Computed values

Formula	System	Theory	Remark	Result
α-cristobalite SiO2(101) with 4.9 single silanols per nm²	etch step (*NH)SiF3 + HF(g) + H2O(g) → *NH2 + H2O(g) + SiF4(g) (HF breaking the last Si-N back bond, with H2O as the proton's relay), 1.63 nm² cell	HSE06-D3(BJ)//r²SCAN+rVV10 with a ωB97M-V cluster correction	r2SCAN+rVV10 missed its lab check on barriers; a lower path may exist; the reference surface relaxed to a lower form	ΔE‡ measured from the separated reactants -0.15 eV
amorphous-phase La2Si2O7	reaction La-O + H2S → La-SH + H-O of one molecule with one La-O bond, lowest of all such bonds tested	PBE0-D3(BJ) on r²SCAN+rVV10 geometries	barely checked against measurements; a learned potential made the glass; probably about 0.2 eV too low, to judge by coupled cluster on molecules; the search is unsure in glasses with a metal; the molecule may have easier ways to react; the attacked bond doesn't fully break	E(TS) − E(free molecule) − E(empty glass) -0.53 eV
amorphous-phase TeO2	reaction Te-O + NH3 → Te-NH2 + H-O of one molecule with one Te-O bond, single typical site: bond length 2.03 Å, Te under attack with 4 O neighbors, departing O with 2 Te neighbors and a bond angle of 123°	rev-vdW-DF2 on r²SCAN+rVV10 geometries	barely checked against measurements; a learned potential made the glass; probably about 0.2 eV too low, to judge by coupled cluster on molecules; the attacked bond doesn't fully break	E(TS) − E(free molecule) − E(empty glass) 2.01 eV
hydrogenated amorphous silicon, with 10% H (modelled as H12Si108)	reaction Si-H + HCl → Si-Cl + H2 of one molecule with one Si-H bond, at one 1.49 Å bond picked for a low transition state, with the attacked Si bonded to H at 1.49, Si at 2.34, Si at 2.36 and Si at 2.37 Å, and the leaving H to 1 Si	r²SCAN+rVV10	barely checked against measurements; a learned potential made the glass; other bonds change too; some cells of the glass have a lower form; probably about 0.2 eV too low, to judge by coupled cluster on molecules; the highest of 3 saddles; a higher saddle may lie on the way	E(TS) − E(free molecule) − E(empty glass) 0.79 eV